First-principles data

BEEF-vdW on rev-vdW-DF2 geometries predicts that an ordered monolayer of the phosphonic acid C18H39O3P (R-PO(OH)2 → RPO3* + H2, R = octadecyl) on clean Ru(0001) single-crystal surface (remark: not checked against measurements; a small difference, which magnifies errors) has a ΔE per added molecule (3.17 → 3.97 molecules/nm², ΔE < 0 favorable) of -3.1 eV and a ΔE per added molecule (3.97 → 4.54 molecules/nm², ΔE < 0 favorable) of -0.7 eV.

rev-vdW-DF2 gives an ordered monolayer of the phosphonic acid C10H6F17O3P (R-PO(OH)2 → RPO3H* + ½ H2, R = 1H,1H,2H,2H-perfluorodecyl) on clean Re(0001) single-crystal surface (remark: not checked against measurements; a small difference, which magnifies errors) a ΔE per added molecule (2.54 → 3.05 molecules/nm², ΔE < 0 favorable) of -3.4 eV and a ΔE per added molecule (3.05 → 3.81 molecules/nm², ΔE < 0 favorable) of -2.9 eV.

BEEF-vdW on rev-vdW-DF2 geometries predicts that an ordered monolayer of the amine C10H6F17N (R-NH2 → RNH2*, R = 1H,1H,2H,2H-perfluorodecyl) on uncovered (110) surface of SnO₂ with the rutile structure (remark: not checked against measurements; sensitive to the slab's thickness; a small difference, which magnifies errors) has a ΔE per added molecule (1.86 → 2.33 molecules/nm², ΔE < 0 favorable) of -2.5 eV and a ΔE per added molecule (2.33 → 3.11 molecules/nm², ΔE < 0 favorable) of -1.7 eV.

BEEF-vdW on rev-vdW-DF2 geometries predicts that an ordered monolayer of the thiol C7H8S (R-SH → RS* + ½ H2, R = benzyl) on clean Mo(110) single-crystal surface (remark: not checked against measurements; a small difference, which magnifies errors) has a ΔE per added molecule (3.58 → 4.09 molecules/nm², ΔE < 0 favorable) of -2.1 eV and a ΔE per added molecule (4.09 → 4.77 molecules/nm², ΔE < 0 favorable) of -0.7 eV.

rev-vdW-DF2 predicts that an ordered monolayer of the phosphonic acid C18H39O3P (R-PO(OH)2 → RPO3H* + ½ H2, R = octadecyl) on clean Ti(0001) single-crystal surface (remark: not checked against measurements; r2SCAN+rVV10's magnetism here may be an artefact; a small difference, which magnifies errors; at one density or more, without spin, though the layer may be magnetic; at one density or more, a packing that reacted further is lower, so the layer may not last) has a ΔE per added molecule (3.85 → 4.49 molecules/nm², ΔE < 0 favorable) of -6.8 eV.

rev-vdW-DF2 predicts that an ordered monolayer of the phosphonic acid C12H27O3P (R-PO(OH)2 → RPO3H* + ½ H2, R = dodecyl) on bare (110) surface of RuAl (remark: not checked against measurements; r2SCAN+rVV10's magnetism here may be an artefact; a small difference, which magnifies errors) has a ΔE per added molecule (3.19 → 3.99 molecules/nm², ΔE < 0 favorable) of -2.4 eV.

rev-vdW-DF2 gives an ordered monolayer of the alcohol C12H26O (R-OH → RO* + H*, R = dodecyl, H* on a surface anion) on bare rutile GeO2(110) (remark: not checked against measurements; sensitive to the slab's thickness; a small difference, which magnifies errors; at one density or more, protons moved, so the layer isn't quite the equation's product) a ΔE per added molecule (2.80 → 3.74 molecules/nm², ΔE < 0 favorable) of -2.3 eV and a ΔE per added molecule (3.74 → 4.20 molecules/nm², ΔE < 0 favorable) of -0.9 eV.

optB88-vdW on rev-vdW-DF2 geometries predicts that an ordered monolayer of the carboxylic acid C5H10O2 (R-COOH → RCOO* + ½ H2, R = butyl) on bare Ir(111) (remark: not checked against measurements; a thicker slab probably binds a little more strongly; a small difference, which magnifies errors) has a ΔE per added molecule (3.93 → 4.49 molecules/nm², ΔE < 0 favorable) of -1.2 eV and a ΔE per added molecule (4.49 → 5.24 molecules/nm², ΔE < 0 favorable) of -1.2 eV.

r2SCAN+rVV10 on rev-vdW-DF2 geometries gives an ordered monolayer of the sulfonic acid C4H10O3S (R-SO3H → RSO3* + ½ H2, R = butyl) on bare (110) surface of NiAl (remark: not checked against measurements; a small difference, which magnifies errors) a ΔE per added molecule (3.46 → 4.33 molecules/nm², ΔE < 0 favorable) of -1.9 eV.

optB88-vdW on rev-vdW-DF2 geometries gives an ordered monolayer of the amine C6H7N (R-NH2 → RNH2*, R = phenyl) on clean Rh(111) single-crystal surface (remark: not checked against measurements; a small difference, which magnifies errors) a ΔE per added molecule (3.22 → 4.02 molecules/nm², ΔE < 0 favorable) of -0.7 eV.

BEEF-vdW on rev-vdW-DF2 geometries gives an ordered monolayer of the amine C6H7N (R-NH2 → RNH2*, R = phenyl) on bare (110) surface of RuO₂ (remark: not checked against measurements; r2SCAN+rVV10's magnetism here may be an artefact; a small difference, which magnifies errors; at one density or more, without spin, though the layer may be magnetic) a ΔE per added molecule (2.55 → 3.40 molecules/nm², ΔE < 0 favorable) of -0.8 eV and a ΔE per added molecule (3.40 → 5.10 molecules/nm², ΔE < 0 favorable) of 0.6 eV.

r2SCAN+rVV10 on rev-vdW-DF2 geometries predicts that an ordered monolayer of the thiol C18H38S (R-SH → RS* + ½ H2, R = octadecyl) on bare Cu(110) (remark: not checked against measurements; without the metal adatoms that real thiolates bind; a thicker slab binds a little more weakly; a small difference, which magnifies errors) has a ΔE per added molecule (3.72 → 4.46 molecules/nm², ΔE < 0 favorable) of -3.7 eV and a ΔE per added molecule (4.46 → 5.58 molecules/nm², ΔE < 0 favorable) of -2.6 eV.

BEEF-vdW on rev-vdW-DF2 geometries gives an ordered monolayer of the sulfonic acid C4H10O3S (R-SO3H → RSO3* + H*, R = butyl, H* on a surface anion) on bare tetragonal SrTiO3(001), SrO-ended (remark: not checked against measurements; a small difference, which magnifies errors) a ΔE per added molecule (2.20 → 3.30 molecules/nm², ΔE < 0 favorable) of -2.6 eV and a ΔE per added molecule (3.30 → 4.95 molecules/nm², ΔE < 0 favorable) of -1.2 eV.

BEEF-vdW on rev-vdW-DF2 geometries predicts that an ordered monolayer of the alkene C14H28 (C-H* + R-CH=CH2 → C-CH2CH2R*, R = dodecyl) on diamond(111) fully terminated by H, one H per top-layer C atom (remark: not checked against measurements; a small difference, which magnifies errors) has a ΔE per added molecule (3.65 → 4.56 molecules/nm², ΔE < 0 favorable) of -0.8 eV and a ΔE per added molecule (4.56 → 5.21 molecules/nm², ΔE < 0 favorable) of -0.8 eV.

BEEF-vdW on rev-vdW-DF2 geometries gives an ordered monolayer of the phosphonic acid C11H26NO3P (R-PO(OH)2 → RPO3H* + H*, R = 11-aminoundecyl, H* on a surface anion) on bare AlN(10-10) (remark: not checked against measurements; a small difference, which magnifies errors; at one density or more, protons moved, so the layer isn't quite the equation's product; at one density or more, the molecules pull a cation off the surface, and may etch it) a ΔE per added molecule (3.24 → 4.32 molecules/nm², ΔE < 0 favorable) of -3.3 eV.

BEEF-vdW on rev-vdW-DF2 geometries predicts that an ordered monolayer of the phosphonic acid C7H9O3P (R-PO(OH)2 → RPO3H* + H*, R = benzyl, H* on a surface anion) on bare α-Al2O3(0001) (remark: not checked against measurements; a small difference, which magnifies errors; at one density or more, protons moved, so the layer isn't quite the equation's product; at one density or more, includes a rearrangement of the surface) has a ΔE per added molecule (2.56 → 3.41 molecules/nm², ΔE < 0 favorable) of -1.3 eV.

rev-vdW-DF2 gives an ordered monolayer of the thiol C7H8S (R-SH → RS* + H*, R = benzyl, H* on a surface anion) on bare rutile TiO2(110) (remark: not checked against measurements; sensitive to the slab's thickness; a small difference, which magnifies errors; at one density or more, not every molecule is bonded to the surface; at one density or more, protons moved, so the layer isn't quite the equation's product) a ΔE per added molecule (3.49 → 5.23 molecules/nm², ΔE < 0 favorable) of -0.3 eV.

rev-vdW-DF2 gives an ordered monolayer of the thiol C11H22S (R-SH → RS* + ½ H2, R = undec-10-enyl) on clean Co(0001) single-crystal surface (remark: not checked against measurements; a small difference, which magnifies errors) a ΔE per added molecule (3.81 → 4.76 molecules/nm², ΔE < 0 favorable) of -2.5 eV and a ΔE per added molecule (4.76 → 5.44 molecules/nm², ΔE < 0 favorable) of -2.4 eV.

r2SCAN+rVV10 on rev-vdW-DF2 geometries predicts that an ordered monolayer of the thiol C4H10S (R-SH → RS* + ½ H2, R = butyl) on bare (100) surface of TiC (remark: not checked against measurements; a small difference, which magnifies errors) has a ΔE per added molecule (3.57 → 4.29 molecules/nm², ΔE < 0 favorable) of 0.3 eV and a ΔE per added molecule (4.29 → 5.36 molecules/nm², ΔE < 0 favorable) of -0.9 eV.

optB88-vdW on rev-vdW-DF2 geometries gives an ordered monolayer of the amine C18H39N (R-NH2 → RNH2*, R = octadecyl) on bare (10-10) surface of GaN (remark: not checked against measurements; a small difference, which magnifies errors; at one density or more, protons moved, so the layer isn't quite the equation's product) a ΔE per added molecule (2.43 → 3.04 molecules/nm², ΔE < 0 favorable) of -4.5 eV and a ΔE per added molecule (3.04 → 4.06 molecules/nm², ΔE < 0 favorable) of -3.6 eV.

BEEF-vdW on rev-vdW-DF2 geometries gives an ordered monolayer of the thiol C10H5F17S (R-SH → RS* + ½ H2, R = 1H,1H,2H,2H-perfluorodecyl) on clean Ni(111) single-crystal surface (remark: not checked against measurements; a small difference, which magnifies errors) a ΔE per added molecule (2.40 → 2.75 molecules/nm², ΔE < 0 favorable) of -2.3 eV and a ΔE per added molecule (2.75 → 3.21 molecules/nm², ΔE < 0 favorable) of -2.1 eV.